Within an optimally tuned hybrid (PBE-based), RhIn5Te3O18 (C2) is found to have a tuned short-range exact-exchange mixing parameter of 18.9 % and a Wannier spread Ω of the orbital used for tuning of 3.66 Å².